Computed values

| Formula | Space group | Method | Remark | Highest phonon wavenumber at q = 0 (without LO–TO splitting) [cm-1] |
|---|---|---|---|---|
| RuAg₄Cu₅ | No. 156 | PET-OMat-S (machine-learned potential) | without LO-TO splitting | 242 |
| CaScIn₆ | No. 123 | PET-OMat-S (machine-learned potential) | without LO-TO splitting | 172 |